Simulation summary

## CsCl-type CsI (Pm-3m), (110) surface, 15.9 Å film
r2SCAN meta-GGA results
remark: doubtful: it includes the strain energy of another functional's geometry
surface energy: 0.13 J/m2

## Fe2CoNi (Pmmm), (110) surface, 8.2 Å film
EAM (force field) results
surface energy: 1.59 J/m2

## InAlN₂ (112̄0) (P3m1), 9.8 Å film
DFT (PBE) results
ionization potential: 5.20 eV

## Rh (Fm-3m), (311) surface, 3.4 Å film
PET-OMAD-S (machine-learned potential) results
surface energy: 2.64 J/m2

## Sb₄Se₃TeS₂ (Cm)
r2SCAN+D4 results
theoretical band gap: 0.35 eV

## CoNiAl2 (Pmm2)
DFT (PBE) results
lattice constant a: 2.693 Å
lattice constant b: 3.655 Å
lattice constant c: 5.047 Å
density: 5.735 g/cm³
mean distance to the nearest neighbour: 2.453 Å
shortest distance between two atoms: 2.445 Å

## B2 ruthenium aluminide (Pm3̄m)
rev-vdW-DF2 results
density of states within about 0.4 eV of the Fermi level: 0.732 states/eV per atom

## Zn₄SSeTe₂ (Pm)
RPBE results
remark: doubtful: it includes the strain energy of another functional's geometry
formation energy: -0.54 eV/atom

## NiCu₆ (001) (C2/m), 7.6 Å film
MEAM (force field) results
surface energy: 1.44 J/m2

## FeNiB, thin (010)-oriented layer, about 8 Å thick ({100} on the underlying tetragonal axes)
DFT (PBEsol) results
magnetic moment: 0.81 μB/atom

## W2MoS5Se (Cm), sheet, 2 layers
r2SCAN+D3(BJ) results
remark: doubtful
ionization potential: 5.68 eV

## Sn₂Ge₃ (C2/m)
DFT (PBE) results
shortest distance between two atoms other than H: 2.501 Å

## BiSbI₆ (R3), ultrathin sheet, 2 layers
PET-OMat-S+D3(BJ) (machine-learned potential) results
cleavage energy: 0.21 J/m2

## SnSTe (Pm), ultrathin sheet, 2 layers
PBE+D3(BJ) results
mean distance to the nearest neighbour: 2.724 Å
height between the outermost atoms: 22.04 Å
mean spacing of the layers: 12.33 Å

## IrCu₂Al₃ (100) (Cmmm), 8.4 Å film
r2SCAN meta-GGA results
density of states within about 0.2 eV of the Fermi level: 0.254 states/eV per atom

## sodium thallide, thin (110)-oriented layer, about 8 Å thick
r2SCAN meta-GGA results
density of states within about 0.2 eV of the Fermi level: 0.634 states/eV per atom